Calculated properties

r2SCAN meta-GGA gives the yttrium aluminum iridium oxide YAlIrO6 (P-31c, No. 163) a bulk modulus of 169 GPa.
r2SCAN+rVV10 gives the barium strontium tin sulfide BaSr2SnS4 (Imma, No. 74) a mean electron effective mass of 0.49 m_e.
r2SCAN meta-GGA predicts that LaNiRhGaP (P4/nmm, No. 129) has a reflectance (450 nm) of 41 %, a reflectance (550 nm) of 45 %, a reflectance (633 nm) of 51 % and a reflectance (650 nm) of 52 %.
r2SCAN + SOC gives intermetallic MnFe3 (Fm-3m, No. 225) an orbital moments (spins along a, Mn) of -0.007 μB.
r2SCAN meta-GGA predicts that intermetallic Zn2Ga8Al (C2/m, No. 12) has a mean Bader charge (Zn) of -0.13 e, a mean Bader charge (Ga) of -0.12 e and a mean Bader charge (Al) of 1.21 e.
r2SCAN meta-GGA gives CaMo2Si2C (P4/mmm, No. 123) a volume of 15.9 Å³/atom.
r2SCAN+rVV10 gives C14H11ClF3N (P-1, No. 2) an electron density of states mass of 5.3 m_e, an effective density of conduction states at 300 K of 3e+20 per cm³, a distance to the next conduction band of 0.02 eV, a hole mass of 15 m_e, a hole density of states mass of 12 m_e and an effective density of valence states at 300 K of 1.1e+21 per cm³.
r2SCAN+rVV10 gives the thallium gold sulfide TlAuS2 (P4/mbm, No. 127) a volume of 24.2 Å³/atom.